We ran r²SCAN on Nb6Mo2CoNi3Cu4 (Fmm2, orthorhombic) (remark: doubtful: the cell and its end members may not have kept one structure) and found that its formation energy referenced to the P4mm phases of Nb3MoCo2Cu2 and Nb3MoNi2Cu2 is -10.84 meV/atom.